Calculated properties

| formula | space group | system | method | result |
|---|---|---|---|---|
| layered LiMoO2 | R-3m | - | LAK | D(E) averaged from about 0.4 eV below to about 0.4 eV above E_F 0.241 states/eV per atom |
| Hf3TiC2N2 | P-6m2 | - | r2SCAN+rVV10 | D(E) averaged from about 0.2 eV below to about 0.2 eV above E_F 0.277 states/eV per atom |
| magnesium cadmium tungsten oxide MgCd2WO6 | R3 | +1.5% [0001]/[11-20] shear strain | r2SCAN | lowest zone-centre optic mode frequency (negative when imaginary) 42.05 1/cm; mean clamped-ion dielectric constant 4.904; zero-frequency electronic refractive index (directional average) 2.215 |
| Ba2Sn3PbO6 | P1 | - | r2SCAN | static dielectric constant 13 |